compound & space group & system & theory & remark & result \\
\hline
reaction Al(dmap)(CH3)* → Al(dmap)* + CH3* on Al/Ni-terminated NiAl(110) & - & dmap: 1-dimethylamino-2-propoxide & r2SCAN+rVV10//rev-vdW-DF2 & the same calculation in rev-vdW-DF2 missed its lab check & activation energy from the adsorbed reactant 1.21 eV \\
product complex of the gas-phase reaction Si(CH3)3(N(CH3)2) + B(OH)(OSiH3)2 → Si(CH3)3(OB(OSiH3)2) + HN(CH3)2 & - & singlet; second reactant: a molecular model of boron's hydroxyl; surface modeled: silica & PW6B95-D3(BJ)//ωB97X-D3(BJ) & not checked against measurements & H_rel (298 K, separated reactants as zero) -113.7 kJ mol⁻¹ \\
reaction SiH3Cl* → SiH3* + Cl* on Si-terminated NiSi2(111) precovered with 3.3 (EtCp) per nm² & - & 1.54 nm² cell & rev-vdW-DF2 & this method missed its lab check on clean surfaces' barriers; the layer has a lower arrangement that the search missed; the barrier may be too high, as the path starts above the reactants' lowest state; the surface itself rearranges; the search may have missed a lower arrangement of the layer & activation energy from the adsorbed reactant 1.48 eV; saddle-point energy with respect to the gaseous reactant 1.15 eV \\
gas-phase ion-pair formation e⁻ + SbMe2(NHMe) → SbMe2⁻ + NHMe⁺ (rearranged) + e⁻ & - & - & B2GP-PLYP-D3(BJ)//ωB97X-D3(BJ) & not checked against measurements & 0 K thermochemical limit for the reaction 7.64 eV \\
the reaction SiH4* + Cl* → SiH3* + HCl* on Mo(110) precovered with 8.9 Cl per nm² & - & 1.12 nm² cell & harmonic transition-state theory on r2SCAN+rVV10//rev-vdW-DF2 & the same calculation in rev-vdW-DF2 missed its lab check on clean surfaces' barriers; the layer rearranges into a higher form than its reference, and a lower one may exist; a lower path, on which other bonds change too, may exist; only an estimate, as no saddle converged & log10 of the reverse reaction rate per site in s⁻¹ at unit coverages and 300 °C 1.0 \\
In-Ga-Zn oxide (amorphous, 2:1:1 metal atomic ratio) & - & O atom (bonded to 1 In, 1 Ga and 1 Zn; 3.97 Å from the defect) at an O vacancy holding one H (charge +1; as H on metal; the missing O was bonded to 1 Ga and 2 Zn; nearest metals Ga at 1.9 Å, Zn at 2.0 Å, Zn at 2.8 Å, Zn at 3.0 Å and Zn at 3.3 Å) & HSE06 on r2SCAN geometries & such values missed their lab check; a learned potential made the glass & ¹⁷O quadrupolar coupling constant C_Q 5.27 MHz \\
clean (110) facet of W & - & reaction Hf(OiPr)4 → C12H27HfO4* + H* (by C-H scission; Hf(OiPr)4 = tetraisopropoxohafnium) at a full inhibitor layer of butanethiol (bound by BuSH → C4H9* + S* + ½ H2; 2.7 per nm²), 1.48 nm² cell, gas at 10 Pa & transition-state theory on optB88-vdW//r2SCAN+rVV10 & not checked against measurements; an unconfirmed saddle; with estimated vibrations & log kb (base 10, backward reaction, s⁻¹) at 250 °C 1.8; log10 of the reaction probability at 250 °C -9.6 \\
rhombohedral LaAlO3 & R-3c & C_i migration, path: the lowest for long-range travel within one plane, charge +4 & DFT-r2SCAN & rough, as the host's stress is far from linear; a rival form or path lies close; depends on the cell's size; not checked against measurements & Em(ΔV/V0 = -1.5%, hydrostatic strain) 2.102 eV; Em(ΔV/V0 = +1.5%, hydrostatic strain) 1.963 eV; Em at +2% biaxial (001) in-plane strain 2.327 eV; migration energy at -1% strain under uniaxial stress along [100], most favorable orientation 2.048 eV \\
Be-doped anatase TiO2 with 1 Be substituting for Ti and 1 oxygen vacancy per 8 formula units & - & lowest arrangement found, stress-free, space group P1 & DFT (LDA) & not checked against measurements & calculated energy gap 2.52 eV \\
non-crystalline Al2SiO5 & - & one H2O molecule, at one cell's lowest site, centred 2.35 Å from the nearest atom of the undisturbed glass, closest contact H to O 1.55 Å & rev-vdW-DF2 on r2SCAN+rVV10 geometries & not checked against measurements; a learned potential made the glass; for the intact gas, which may also react with the glass & insertion energy (from the gas phase, negative when bound) -1.07 eV \\
unsupported 6-cation-layer (010) slab cleaved from ferroelectric o-HfO2 (Pca21) & - & polar axis c, with 1 HCl taken up on each face per 26 Å² cell & HSE06 on r2SCAN+rVV10 geometries & not checked against measurements & surface energy (mean of both faces, relative to the crystal and free HCl at 0 K) 0.76 J/m^2; excess energy over the bulk monoclinic (P21/c) polymorph and free HCl molecules at 0 K 279.3 meV per cation; energy of the uncleaved crystal above the bulk monoclinic phase (space group P21/c) 72.4 meV per cation; energy of adsorption on the initially bare film, per HCl (negative when energetically favoured) -1.926 eV \\
amorphous Si3N4 with 4.3 NH2 and 4.3 NH per nm² & - & reaction N-H* + Hf(NMe2)4 → N-Hf(NMe2)3* + HNMe2 (Hf(NMe2)4 = tetrakis(dimethylamido)hafnium) at a full inhibitor layer of HCOOH (bound by HCOOH + NH2* → CHO2* + NH3; 4.3 per nm²), less one molecule per cell,, 1.16 nm² cell & rev-vdW-DF2//r2SCAN+rVV10 & not checked against measurements; an unconfirmed saddle; its edge-sharing tetrahedra may be unusually reactive; one patch of a glass that a learned potential made; the slab has a lower form & ETS relative to the separated reactants -0.14 eV; Ea from the adsorbed state 0.80 eV; change in transition-state energy on inhibition, inhibited minus uninhibited, most favourable site on each surface 0.49 eV \\